With HSE06, we obtain for the Al_{In}–Mo_{In} pair in bixbyite In2O3 (charge +1, spin 1, on the In site with 6 O at a mean 2.18 Å and the In site with 6 O at a mean 2.19 Å, about C1 symmetry, nucleus: In with 6 O at 2.11 to 2.28 Å, 3.37 Å from the atom with the most spin) a quadrupole coupling eQVzz/h of ¹¹⁵In of -97.4 MHz, a field-gradient asymmetry η of 0.87, a net spin on the atom (in its Voronoi cell) of 0.005 electrons, a net s spin on the atom (in its PAW sphere) of 0.005 electrons and a net p spin on the atom (in its PAW sphere) of 0.002 electrons. Calculations on a W_{Ga} center in InGaZnO4 (P2/m) (Ga and Zn ordered in rows, charge +2, spin 1/2, about Cs symmetry, nucleus: In with 6 O at 2.12 to 2.29 Å, 3.69 Å from the atom with the most spin, mean of 2 alike) with HSE06 (remark: sensitive to the k-mesh; the sign means little, as η is near 1) yield a quadrupole coupling eQVzz/h of ¹¹⁵In of 171 MHz and a field-gradient asymmetry η of 0.95.